Simulation summary

r2SCAN meta-GGA run on Mg4FeRh5 (space group P4/mmm) finished: imaginary part of the interband dielectric function at 0.5 eV = 55, imaginary part of the interband dielectric function at 0.75 eV = 43, imaginary part of the interband dielectric function at 1 eV = 24, imaginary part of the interband dielectric function at 1.25 eV = 17, imaginary part of the interband dielectric function at 1.5 eV = 18, imaginary part of the interband dielectric function at 2 eV = 16
r2SCAN meta-GGA run on tetragonal Y2Ru5GeB2 (space group #127) finished: imaginary part of the interband dielectric function at 0.5 eV = 71, imaginary part of the interband dielectric function at 0.75 eV = 46, imaginary part of the interband dielectric function at 1 eV = 26, imaginary part of the interband dielectric function at 1.25 eV = 20, imaginary part of the interband dielectric function at 1.5 eV = 18, imaginary part of the interband dielectric function at 2 eV = 13